{"compound": "CaGa2PdPt", "space_group": "No. 119", "system": "substitutional Sn impurity at the Ga site, substituted fraction x = 1/10", "method": "PBEsol", "near-Fermi-level density of states (DOS, window half-width ≈ 0.4 eV) [states/eV per atom]": 0.446}
{"compound": "(010) As3CuGe2 surface", "space_group": "No. 9", "system": "thickness t = 11.9 Å", "method": "HSEsol", "remark": "doubtful: so small a gap may close between the k-points", "calculated Eg [eV]": 0.06}
{"compound": "Cu2KNbSe4", "space_group": "No. 6", "system": "substitutional As impurity at the Se site (next to 1 Cu and 1 Nb), substituted fraction x = 1/16", "method": "PET-OMat-S (machine-learned potential)", "substitution energy [eV]": 1.79}
{"compound": "Al3Ca2MgZn4", "space_group": "No. 21", "system": "substitutional Ni impurity at the Al site (5-fold site), substituted fraction x = 1/9", "method": "LDA", "remark": "doubtful: it includes the strain energy of another functional's geometry", "substitution energy [eV]": 0.57}